Cr2B (dichromium boride) (space group Fddd); r2SCAN meta-GGA; D(E) averaged from about 0.4 eV below to about 0.4 eV above EF: 0.753 states/eV per atom
Ca4CuGa (space group I422), V_Ga^{×}, 24-atom simulation cell; r2SCAN meta-GGA; average displacement of first-nearest-neighbor atoms away from the defect site: 0.083 Å; maximum host-atom displacement: 0.281 Å
GaVO4 (space group Cmcm), Sn substituting for Ga, 1 in 6; r2SCAN meta-GGA; total magnetic moment per cell: 1 μB; largest local magnetic moment (spin contribution): 0.213 μB
Cu4MoNi3 (space group Pmm2); GGA-PBEsol; isotropic aggregate VS: 2.652 km s⁻¹; Debye temperature from elastic constants: 392.7 K
KBiSe2 (space group R3m), (11-20) surface, 4.2 Å film; r2SCAN meta-GGA; surface energy σ: 0.3 J/m^2
SbSc5Sn2 (space group I4/mcm), Sb_Sn^{×}, 32-atom simulation cell; r2SCAN meta-GGA; D(E) averaged from about 0.4 eV below to about 0.4 eV above EF: 1.063 states/eV per atom
InNb8 (space group I4/mmm); HSEsol; D(E) averaged from about 0.2 eV below to about 0.2 eV above EF: 0.809 states/eV per atom
ZrNi3Ge2 (space group P63/mmc); GGA-PBEsol; wavenumber of the lowest-lying optical phonon at the Brillouin zone centre (negative if imaginary): 66.18 1/cm
Pb5SSe2Te2 (space group Cm), Sn_Pb (next to 2 S, 1 Se and 3 Te), substitution level 1/15; r2SCAN meta-GGA; volume change per atom: -0.259 %
CsCu4S3 (space group P4/mmm), Mn_Cu, substitution level 1/16; HSE06 hybrid DFT; D(E) averaged from about 0.4 eV below to about 0.4 eV above EF: 0.304 states/eV per atom; spin polarisation in the vicinity of the Fermi level: 31.60 %; total magnetic moment per cell: 2.64 μB; largest local magnetic moment (spin contribution): 4.286 μB
TiRhP (space group P31m), Se substituting for P (next to 6 Rh and 3 Ti), 1 in 9; OFR2; D(E) averaged from about 0.4 eV below to about 0.4 eV above EF: 0.620 states/eV per atom
CuGaSi2Sr (space group I-4m2), (1 0 0) slab, 8.5-Å-thick slab; r²SCAN+SOC; work function φ: 3.6 eV
BaCaGaIr (space group R3m), (11-20) slab, 8.6-Å-thick slab; r²SCAN+D3(BJ)-ATM+SOC (remark: doubtful: it includes the strain energy of another functional's geometry); surface energy σ: 0.7 J/m^2
Rb2In3 (space group I4/mmm); r2SCAN meta-GGA; volume per atom: 38 Å³/atom
Pd5Zn6 (space group C2/m); SOGGA (remark: doubtful: it includes the strain energy of another functional's geometry); ΔEf: -0.5 eV atom⁻¹
N4Nb3Zr (space group P-6m2), (11-20) slab, 6.0-Å-thick slab; GGA-PBEsol; D(E) averaged from about 0.2 eV below to about 0.2 eV above EF: 0.675 states/eV per atom
Mg4La2PtCu (space group Amm2); optB88-vdW; D(E) averaged from about 0.4 eV below to about 0.4 eV above EF: 0.617 states/eV per atom
MoNb2S8V (space group P-6m2), Se_S (site 2 of 4), substitution level 1/24; rVV10; substitutional energy: 0.5 eV
HNSr (space group Cmcm), S_N, substitution level 1/16; r2SCAN meta-GGA; lattice parameter a: 5.190 Å; length of lattice vector b: 6.549 Å; unit cell dimension c: 5.496 Å; average distance from the dopant atom to the nearest neighboring atom: 1.877 Å; volume change per atom: 3.868 %
AuI6Tl (space group C2/m); vdW-DF2; hole effective mass mh* harmonically averaged over directions: 1.055 mₑ
Mo2S3Se (space group R3m), neutral Se vacancy (site 1 of 2), 36-atom cell, from the pure elements; PET-MAD-S 1.6 (machine-learned potential) (remark: doubtful: it includes the strain energy of another functional's geometry); defect formation enthalpy ΔHf: 2.2 eV
MgGaAlSe2Te2 (space group P1), Sb substituting for Se (site 1 of 2), 1 in 10; r²SCAN+D3(BJ) (remark: doubtful: it includes the strain energy of another functional's geometry); substitutional energy: 2.3 eV
Si5Sn3 (space group Pm); HISS; computed largest gap near EF: 1.007 eV; computed gap between the highest occupied and lowest unoccupied levels: 1.007 eV
BiGa2Sb (space group P-4m2), Sn_Bi, substitution level 1/8; mBEEF (remark: doubtful: it includes the strain energy of another functional's geometry); substitutional energy: 0.2 eV
Y2ZnIn (space group P4/mmm), (110) surface, 10.1 Å film; r2SCAN meta-GGA; surface energy σ: 1.1 J/m^2
HfMgO6Y2 (space group P21/c), (0 1 0) slab, 8.5-Å-thick slab; HSE06 hybrid DFT; electron affinity (EA): 2.2 eV
Cu5Pt5Y2 (space group Pmmm), H_i^{×}, 24-atom simulation cell; r²SCAN+rVV10; D(E) averaged from about 0.4 eV below to about 0.4 eV above EF: 0.344 states/eV per atom
CoNi2Pt (space group I-4m2); GGA-PBEsol; computed band-gap energy: 0.0 eV
CuLaO3 (space group P21/c), (1 0 0) slab, 12.8-Å-thick slab; vdW-DF3-opt2; computed band-gap energy: 1.2 eV
AlGa6N7 (space group Cm), V_Ga^{×} (site 3 of 6), 28-atom simulation cell; r2SCAN meta-GGA; total magnetic moment per cell: 3 μB; largest local magnetic moment (spin contribution): 0.597 μB
NbP2Si2Ta (space group P4mm); GGA-PBEsol; D(E) averaged from about 0.4 eV below to about 0.4 eV above EF: 0.225 states/eV per atom
N2SrTi (space group P4/nmm), (1 0 0) slab, 13.5-Å-thick slab; GGA-PBEsol; ionization potential: 3.5 eV